DFT results

* InTe2 (P-3m1), -2% biaxial strain in the (001) plane: PET-MAD-S 1.6 (machine-learned potential) volume 30 Å³/atom